We ran GGA-PBEsol on substitutional Sn on the Ir site at the 1/2⟨110⟩ 60° dislocation in iridium (Fm$\bar{3}$m) (b = 1/2⟨110⟩, line direction ⟨110⟩, slip plane (111), defect spacing of 8.1 Å along the line) and found that its nearest-neighbor distance of Sn at the dislocation core is 2.66 angstrom, its Löwdin Q(Sn), core site is -0.26 e, its distance from the dislocation core center to the most stable site is 4.2 angstrom and its excess Voronoi volume of its most stable site in the clean dislocation core is 8.2 %.